Crystal & Space group & System & expt. & Theory & Remark & Result \\
\hline
PdV2 & No. 12 & - & - & SG4 & - & volume 14 Å³/atom \\
ReSeTe & No. 156 & with the lattice vectors of CrSeTe & - & v2-sregTM & - & magnetic moment 0.4 μB/atom \\
Ti3Co2Ni3 & P-62m & - & - & r²SCAN & without LO-TO splitting & highest zone-center phonon 297 cm-1 \\
PNO & Cc & +3% biaxial strain in the (001) plane & - & HSE06 & - & computed smallest direct gap 6.913 eV; energy relative to the unstrained cell 5.478 meV/atom; mean in-plane stress, positive in tension 2.562 GPa \\
TiSiO4 & Cmmm & - & Ti0.5Si0.5O2 (alloy): static permittivity = 23 (sol-gel film calcined at 600 C, 0.5 kHz to 13 MHz, approximate) & PBEsol & doubtful & static dielectric constant 130 \\
TaNi2Ga & P4/mmm & on the lattice of VNi2Ga & - & vdW-DF-C09 & - & computed band gap 0.0 eV \\
ZnY2GeO6 & R-3 & - & - & BLYP & - & formation energy -2.6 eV/atom \\
Ni2B & No. 140 & - & - & LAK & - & density of states within about 0.2 eV of the Fermi level 0.585 states/eV per atom \\